DFT results

formula	symmetry	system	method	remark	result
gaseous Rh(OH)2F4	-	-	ωB97X-D3(BJ)	-	electric dipole magnitude 1.73 D
fluorine-terminated bixbyite-type Y2O3(111) with a F surface density of 3.1 nm⁻²	-	reaction Y* + 3 F* + 2 SiI4(g) → Y vacancy + YFI2(g) + 2 SiFI3(g) at a top Y atom (originally bonded to 3 O and 3 F), simulation cell with a 1.94 nm² cross-section parallel to the surface	rev-vdW-DF2//r²SCAN+rVV10	r2SCAN+rVV10 missed its lab check on which materials etch	overall reaction energy per atom removed 7.18 eV
α-cristobalite SiO2(101) with 4.9 single silanols per nm²	-	reaction O-Sn(OMe)3* + NH3 → O-Sn(NH2)(OMe)2* + MeOH (co-reactant's ligand exchange; following O-H* + Sn(OMe)4 → O-Sn(OMe)3* + MeOH; the grafted Sn is bonded to one O and one OH of the surface), 1.63 nm² cell	transition-state theory on rev-vdW-DF2//r²SCAN+rVV10	r2SCAN+rVV10 missed its lab check on barriers; the products lie above the transition state	log10(k/s⁻¹) from the adsorbed state at 100 °C 6.8; log10(k/s⁻¹) from the adsorbed state at 200 °C 8.1; log10(k/s⁻¹) from the adsorbed state at 300 °C 9.0; log10(k/s⁻¹) from the adsorbed state at 400 °C 9.6
β-Si3N4	P6_3/m	P-P pair (P_Si–P_Si), net magnetization 0 μB (q = +2), 1 μB (q = +1)	r2SCAN	one charge is never the lowest (negative U); the pair isn't bound at some charges; other motions may carry the capture; such barriers missed their lab check, and real ones can be far lower	Marcus activation energy for electron capture by the defect in charge state +2 0.07 eV
amorphous In-Ga oxide (In:Ga = 1:2)	-	In atom (bonded to 4 O; to 5 O without the defect; 2.61 Å from the defect) at an O vacancy (charge +2; the missing O was bonded to 2 In and 1 Ga; nearest metals In at 1.6 Å, Ga at 2.6 Å, In at 2.6 Å, Ga at 3.1 Å and Ga at 3.6 Å)	r2SCAN	such values missed their lab check, which had only other elements; a learned potential made the glass; includes a lasting rearrangement of the glass	¹¹⁵In NQCC (C_Q) -272 MHz; asymmetry parameter η of the electric field gradient tensor 0.62
In-Ga-Zn oxide (amorphous, 1:3:6 metal atomic ratio)	-	Zn atom (bonded to 4 O at 1.92 to 2.05 Å), sample 8, generated by quenching, no defect introduced	r²SCAN with semicore states	such values missed their lab check; a learned potential made the glass	⁶⁷Zn quadrupole coupling constant (C_Q) 17.6 MHz
the reaction CoH(PF3)4* → CoH(PF3)3* + PF3* on Co/Si-terminated CoSi(100) precovered with 3.8 I per nm²	-	1.56 nm² cell	r²SCAN+rVV10//rev-vdW-DF2	the same calculation in rev-vdW-DF2 missed its lab check on clean surfaces' barriers; the search may have missed a lower arrangement of the layer; the slab's lower magnetic state isn't used; the clean surface's value is doubtful	ΔETS relative to the clean surface (gas-phase reference for both) 1.04 eV
HCOOH* → COOH* + H* on Cp-precovered Ir(111) (1.9 Cp/nm²)	-	1.61 nm² of surface per periodic cell	RPBE//rev-vdW-DF2	the layer has a lower arrangement that the search missed	transition-state energy relative to the separately adsorbed products 1.08 eV
the reaction Al(CH3)2(Cp)* → Al(CH3)2* + (Cp)* on Al-terminated Ni2Al3(10-11)	-	-	rev-vdW-DF2	-	d(Al–C) at the transition state for the bond being cleaved 2.75 Å; magnitude of the imaginary vibrational wavenumber at the saddle point, slab kept rigid 78 cm-1; net adsorbate charge at the transition state from Bader analysis -1.76 e; ZPVE correction to the forward barrier height 0.01 eV
amorphous Ga-Zn oxide (Ga:Zn = 1:1)	-	Ga atom (bonded to 4 O; 3.83 Å from the defect) at an O vacancy holding two H (charge +2; as one H on metal and a hydroxyl; the missing O was bonded to 1 Ga and 2 Zn; nearest metals Ga at 1.7 Å, Zn at 2.1 Å, Zn at 2.1 Å, Zn at 2.9 Å and Zn at 3.8 Å)	r2SCAN	not checked against measurements; a learned potential made the glass; without the cell's charged background, about 0.2 eV higher per unit of positive charge; with the core hole its sign may differ	initial-state Ga 1s core-level binding energy shift relative to the Ga average in the defect-free film 0.42 eV; ΔEB(Ga 1s, initial state) with respect to the same site in the defect-free cell 0.18 eV
cubic diamond (C)	-	substitutional vanadium dopant, charge 0, spin 1/2, about D2d symmetry, nucleus: C with 4 C at 1.53 to 1.55 Å, 3.92 Å from the atom with the most spin, mean of 4 alike	r²SCAN on HSE06 geometries	-	local spin population from Voronoi analysis -0.001 electrons
alpha-Al2O3	R-3c	N-Hf pair (N_O–Hf_Al), charge +1, spin 1/2, about C1 symmetry, nucleus: Al with 5 O at 1.81 to 2.04 Å and 1 N at 1.93 Å, 1.93 Å from the atom with the most spin	PBEsol on HSE06 geometries	the sign means little, as η is near 1	²⁷Al CQ 4.27 MHz
planar-constrained hexagonal h-Al0.75Sc0.25N with 4.17% of the cations replaced by Zn and 4.17% by Si	-	fully relaxed Al32Sc12Si2Zn2N48 supercell, one special quasi-random structure	HSE06 on r²SCAN+rVV10 geometries	this method missed its lab check	computed energy gap (counting any defect levels) 3.18 eV
aqueous conversion of [Pt(C2H4NO2)(OH)(H2O)] (square planar, singlet, ligand bound by 1 amine N and 1 carboxyl O) to [Pt(C2H4NO2)(OH)(H2O)2] (square planar, singlet, ligand bound by 1 amine N)	-	balanced by liquid water; ligand, in any protonation state: glycinate	r²SCAN-D4/SMD//B3LYP-D4 with no outer waters	not checked against measurements	standard free energy change ΔG° at 25 °C 33.9 kJ mol⁻¹
Al3Sc	Pm-3m	Cu3Au-type (L1_2), tensile loading in the [221] direction, zero transverse and shear stresses	r2SCAN	-	strain energy at 1% tensile strain 1.0 meV atom⁻¹; strain energy at 2.5% tensile strain 6.1 meV atom⁻¹; strain energy at 5% tensile strain 22.5 meV atom⁻¹; strain energy at 7.5% tensile strain 46.1 meV atom⁻¹; strain energy at 10% tensile strain 73.4 meV atom⁻¹; strain energy at 12.5% tensile strain 102.1 meV atom⁻¹
gas–solid reaction WOF4(g) + 2 Al(CH3)3(g) → W(s) + 2 Al(CH3)F2(g) + CO(g) + 3 CH4(g), written per WOF4 molecule	-	-	RPBE//rev-vdW-DF2	this method missed its lab check, putting depositions too far uphill	electronic energy change of the reaction, ΔE -3.17 eV; ΔG at 200 °C with each gas at 1 bar -4.84 eV; ΔG at 300 °C with each gas at 1 bar -5.18 eV; ΔG at 400 °C with each gas at 1 bar -5.51 eV